Crystal	Space group	Case	Method	Remark	Result
Heusler MgPd₂Sb	-	Sn_Sb defect, 1 out of 8	r2SCAN meta-GGA	-	density of states within about 0.4 eV of the Fermi energy 0.311 states/eV per atom
Sc2Pt3CuSi4	P-4m2	-	DFT (PBEsol)	-	density of states within about 0.4 eV of the Fermi energy 0.446 states/eV per atom
AsSc₂Sn	R3̄m	Sc_As (q = 0) defect, simulation box of 28 atoms	DFT (PBEsol)	-	density of states within about 0.4 eV of the Fermi energy 0.679 states/eV per atom
VPt12Pd3	P4/mmm	Au substituting for Pt (site 3 of 5), 8.33% Au	TASK	-	density of states within about 0.4 eV of the Fermi energy 1.233 states/eV per atom
AgPt	Pmmn	Au_Ag defect, 1 out of 16	DFT (PBEsol)	-	density of states within about 0.4 eV of the Fermi energy 0.480 states/eV per atom
V4Cr5	C2/m	-	r2SCAN meta-GGA	-	density of states within about 0.4 eV of the Fermi energy 0.737 states/eV per atom
HfIr₃Y₂	P4/mmm	Ag_Ir defect (12-fold site), 1 out of 27	DFT (PBEsol)	doubtful	density of states within about 0.4 eV of the Fermi energy 0.487 states/eV per atom
Al₂Pd₅	P1̄	-	vdW-DF3-opt1	-	density of states within about 0.4 eV of the Fermi energy 0.395 states/eV per atom
Li3LaAgAu3	Cm	-	r2SCAN meta-GGA	-	density of states within about 0.4 eV of the Fermi energy 0.374 states/eV per atom
Al₂WZn	I4̄m2	Zn_W (q = 0) defect, simulation box of 36 atoms	DFT (PBEsol)	-	density of states within about 0.4 eV of the Fermi energy 0.230 states/eV per atom
N₂NbTa	P3m1	-	r²SCAN+SOC	-	density of states within about 0.4 eV of the Fermi energy 0.183 states/eV per atom
LaAg5	F-43m	neutral Ag vacancy (6-fold site), 24-atom cell	HSE06 hybrid DFT	-	density of states within about 0.4 eV of the Fermi energy 0.424 states/eV per atom
CoFe₄Ni₁₁	P4/mmm	-	HISS	-	density of states within about 0.4 eV of the Fermi energy 0.201 states/eV per atom; near-E_F spin polarization -19.32 %; maximum local spin moment 3.599 μB
C₅Si₂TiW₂	R3m	-	r2SCAN meta-GGA	-	density of states within about 0.4 eV of the Fermi energy 0.362 states/eV per atom
LaRhSn	P31m	-	r2SCAN meta-GGA	-	density of states within about 0.4 eV of the Fermi energy 0.589 states/eV per atom
B5N4As	Imm2	Zn substituting for B (next to 3 N), 1 in 25	r2SCAN meta-GGA	doubtful: the cell isn't fully relaxed	density of states within about 0.4 eV of the Fermi energy 0.034 states/eV per atom
O₄TaTi	P2₁/c	-	HSE06 hybrid DFT	-	density of states within about 0.4 eV of the Fermi energy 0.002 states/eV per atom; maximum local spin moment 0.743 μB
B₂Ir	Pmmn	-	r2SCAN meta-GGA	-	density of states within about 0.4 eV of the Fermi energy 0.263 states/eV per atom
AgAlBaH₆	F4̄3m	Alᵢ (q = 0) defect, simulation box of 36 atoms	r2SCAN meta-GGA	-	density of states within about 0.4 eV of the Fermi energy 0.070 states/eV per atom
Ba₂Mg₃Si₄	C2/m	Al_Mg defect (site 2 of 3), 8.33% Al doping	r2SCAN meta-GGA	-	density of states within about 0.4 eV of the Fermi energy 0.277 states/eV per atom
MoTe₈Ti₂W	Pmm2	-	r²SCAN+rVV10	-	density of states within about 0.4 eV of the Fermi energy 0.639 states/eV per atom
CaAuAl	P31m	neutral Au-on-Ca antisite, 27-atom cell	sX-LDA	-	density of states within about 0.4 eV of the Fermi energy 0.438 states/eV per atom
La2BiO2	I4/mmm	-	r2SCAN meta-GGA	-	density of states within about 0.4 eV of the Fermi energy 0.165 states/eV per atom
CrN	I4/m	-	HSE12	doubtful: the cells may differ in a second way, such as a distortion that only some of them made, so their differences needn't come from the stated change	density of states within about 0.4 eV of the Fermi energy 0.339 states/eV per atom
CaCuGe₂Pt	I4̄m2	-	r2SCAN meta-GGA	-	density of states within about 0.4 eV of the Fermi energy 0.420 states/eV per atom
211 MAX phase AlCTa₂	-	Hg_Al defect, 1 out of 8	DFT (PBEsol)	-	density of states within about 0.4 eV of the Fermi energy 0.334 states/eV per atom
O₆ScV₃	R3	-	r2SCAN meta-GGA	-	density of states within about 0.4 eV of the Fermi energy 0.397 states/eV per atom; near-E_F spin polarization 99.97 %; maximum local spin moment 1.907 μB; mixing energy relative to V₂O₃ and Sc₂O₃ in the R3̄c structure 21.58 meV per atom
AlPt₅Sn	P4/mmm	Al_Sn (q = 0) defect, simulation box of 28 atoms	DFT-LDA	-	density of states within about 0.4 eV of the Fermi energy 0.529 states/eV per atom
WMoRh2Co4	Amm2	neutral W vacancy, 32-atom cell	r²SCAN+rVV10	-	density of states within about 0.4 eV of the Fermi energy 0.809 states/eV per atom; near-E_F spin polarization -27.33 %; cell spin magnetic moment 18.21 μB; maximum local spin moment 1.648 μB
Co₂FeSi	Fm3̄m	Nb_Fe defect, 1 out of 8	MVS	-	density of states within about 0.4 eV of the Fermi energy 0.313 states/eV per atom; cell spin magnetic moment 44.92 μB; maximum local spin moment 3.120 μB
Ba₂O₅Ti₂	P4/mmm	Tiᵢ (q = 0) defect, simulation box of 36 atoms	DFT (PBEsol)	-	density of states within about 0.4 eV of the Fermi energy 0.386 states/eV per atom
Ba2Pt3AgSn4	P-4m2	-	HISS	-	density of states within about 0.4 eV of the Fermi energy 0.396 states/eV per atom